First-principles data

Sc3Zr2N4 in R-3m by r2SCAN meta-GGA => interband part of Im ε(ω) at a photon energy of 3 eV 3.1, interband part of Im ε(ω) at a photon energy of 5 eV 5.0
Ag12GaSn3 in P4/mmm by r2SCAN meta-GGA => interband part of Im ε(ω) at a photon energy of 3 eV 8.6, interband part of Im ε(ω) at a photon energy of 5 eV 4.3
ZrTi4 in I4/m by r2SCAN meta-GGA => interband part of Im ε(ω) at a photon energy of 3 eV 16, interband part of Im ε(ω) at a photon energy of 5 eV 7.6
CaIr5Zn7 in Imm2 by r2SCAN meta-GGA => interband part of Im ε(ω) at a photon energy of 0.5 eV 78, interband part of Im ε(ω) at a photon energy of 0.75 eV 69, interband part of Im ε(ω) at a photon energy of 1 eV 42, interband part of Im ε(ω) at a photon energy of 1.25 eV 30, interband part of Im ε(ω) at a photon energy of 1.5 eV 26, interband part of Im ε(ω) at a photon energy of 2 eV 20
BaEuAg2S2F2 in P4mm by r2SCAN meta-GGA => interband part of Im ε(ω) at a photon energy of 3 eV 1.2, interband part of Im ε(ω) at a photon energy of 5 eV 5.0
BaAuBi in I41md by r2SCAN+rVV10 => interband part of Im ε(ω) at a photon energy of 0.5 eV 10, interband part of Im ε(ω) at a photon energy of 0.75 eV 12, interband part of Im ε(ω) at a photon energy of 1 eV 15, interband part of Im ε(ω) at a photon energy of 1.25 eV 12, interband part of Im ε(ω) at a photon energy of 1.5 eV 18, interband part of Im ε(ω) at a photon energy of 2 eV 17
LaRhP in P2_13 by r2SCAN meta-GGA => interband part of Im ε(ω) at a photon energy of 0.5 eV 41, interband part of Im ε(ω) at a photon energy of 0.75 eV 29, interband part of Im ε(ω) at a photon energy of 1 eV 20, interband part of Im ε(ω) at a photon energy of 1.25 eV 17, interband part of Im ε(ω) at a photon energy of 1.5 eV 25, interband part of Im ε(ω) at a photon energy of 2 eV 23
Rb4CoH6 in Im-3m by r2SCAN meta-GGA => interband part of Im ε(ω) at a photon energy of 0.5 eV 1.0, interband part of Im ε(ω) at a photon energy of 0.75 eV 1.2, interband part of Im ε(ω) at a photon energy of 1 eV 0.71, interband part of Im ε(ω) at a photon energy of 1.25 eV 0.58, interband part of Im ε(ω) at a photon energy of 1.5 eV 1.1, interband part of Im ε(ω) at a photon energy of 2 eV 0.68
Ba2Pd2Cu in Immm by r2SCAN meta-GGA => interband part of Im ε(ω) at a photon energy of 3 eV 11, interband part of Im ε(ω) at a photon energy of 5 eV 5.0
Hf2TiTaN in P4/mmm by r2SCAN meta-GGA => interband part of Im ε(ω) at a photon energy of 3 eV 14, interband part of Im ε(ω) at a photon energy of 5 eV 9.3
La4SbSeS2 in P2/m by r2SCAN+rVV10 => interband part of Im ε(ω) at a photon energy of 0.5 eV 67, interband part of Im ε(ω) at a photon energy of 0.75 eV 29, interband part of Im ε(ω) at a photon energy of 1 eV 11, interband part of Im ε(ω) at a photon energy of 1.25 eV 5.3, interband part of Im ε(ω) at a photon energy of 1.5 eV 3.3, interband part of Im ε(ω) at a photon energy of 2 eV 2.9
Cr3Mn5 in Cmmm by r2SCAN meta-GGA => interband part of Im ε(ω) at a photon energy of 3 eV 14, interband part of Im ε(ω) at a photon energy of 5 eV 11
La4Bi2N2S in C2/m by r2SCAN+rVV10 => interband part of Im ε(ω) at a photon energy of 0.5 eV 3.2, interband part of Im ε(ω) at a photon energy of 0.75 eV 3.3, interband part of Im ε(ω) at a photon energy of 1 eV 3.9, interband part of Im ε(ω) at a photon energy of 1.25 eV 3.1, interband part of Im ε(ω) at a photon energy of 1.5 eV 3.1, interband part of Im ε(ω) at a photon energy of 2 eV 4.2
ScAlB3 in Cmcm by r2SCAN meta-GGA => interband part of Im ε(ω) at a photon energy of 3 eV 11, interband part of Im ε(ω) at a photon energy of 5 eV 12
Sr2MgIn3Al4 in P-4m2 by r2SCAN meta-GGA => interband part of Im ε(ω) at a photon energy of 3 eV 20, interband part of Im ε(ω) at a photon energy of 5 eV 3.9
Zr2VAl in P4/mmm by r2SCAN meta-GGA => interband part of Im ε(ω) at a photon energy of 0.5 eV 43, interband part of Im ε(ω) at a photon energy of 0.75 eV 32, interband part of Im ε(ω) at a photon energy of 1 eV 25, interband part of Im ε(ω) at a photon energy of 1.25 eV 23, interband part of Im ε(ω) at a photon energy of 1.5 eV 25, interband part of Im ε(ω) at a photon energy of 2 eV 25